LaAg2Si2 [I4/mmm]
functional: GGA-PBEsol
bulk modulus: 106 GPa

Ca3AsN [Pm-3m]
functional: r2SCAN meta-GGA
bulk modulus: 66 GPa

NdFeSi3 [I4mm]
functional: r2SCAN meta-GGA
bulk modulus: 123 GPa

Cu2NiO3 [Pmmn]
functional: r2SCAN meta-GGA
bulk modulus: 130 GPa

spinel MnRh2O4
functional: r2SCAN+U
bulk modulus: 189 GPa

Sr2In7 [P-3m1]
functional: r2SCAN meta-GGA
bulk modulus: 41 GPa

ordered Ge0.25Si0.75 [P-4m2]
functional: r2SCAN meta-GGA
bulk modulus: 91 GPa

C6H4BO2Br [C2/c]
functional: r2SCAN+rVV10
bulk modulus: 11 GPa

Sr4NdMn5O15 [C2/m]
functional: r2SCAN meta-GGA
bulk modulus: 190 GPa

MgPt2Ge [Cmcm]
functional: r2SCAN+rVV10
bulk modulus: 151 GPa

Si2TeSe [R-3m]
functional: r2SCAN meta-GGA
bulk modulus: 60 GPa

K3Cu3As2 [R-3m]
functional: r2SCAN+rVV10
bulk modulus: 30 GPa